GGA-PBEsol run on Co6PtNi (P-6m2), +1.6% uniaxial strain along [0001], other dimensions held finished: magnetic moment per atom = 1.37 μB/atom